Simulation summary

## a-InGaZnO<sub>4</sub> (low density, 5.53 g/cc), O atom (bonded to 2 In, 1 Ga and 1 Zn; 3.28 Å from the defect) at an O vacancy holding one H (charge -1; as H on metal; the missing O was bonded to 3 In and 1 Ga; nearest metals Ga at 2.0 Å, In at 2.2 Å, In at 2.3 Å, In at 2.7 Å and In at 3.0 Å)
r²SCAN results
remark: not checked against measurements; a learned potential made the glass; metals trap two of the electrons, and in HSE06 such forms are almost never as stable as charge +1; without the cell's charged background, about 0.2 eV higher per unit of positive charge; with the core hole its sign may differ
ΔE<sub>B</sub>(O 1s, initial state) with respect to the pristine-film O average: 0.39 eV
O 1s binding energy shift in the initial-state approximation, relative to the same atom without the defect: 0.06 eV